Compound, Space group, Theory, Result
YZn2GaAl, Imm2, MACE-MPA-0 (machine-learned potential), bulk modulus K 80 GPa
Ca2HfZrSb4, P2/m, r2SCAN, "crystal density 6.174 g/cm³; mean NN distance 2.990 Å; cell parameter a 7.317 Å; unit-cell parameter b 4.215 Å; c 7.692 Å; ∠(a, c) of the conventional cell 108.4 deg"
SrCaLa4In2N2, I4/mmm, PET-MAD-S 1.6 (machine-learned potential), bulk modulus K 65 GPa
LaYZnGa, Imm2, HSE06, computed band gap 0.00 eV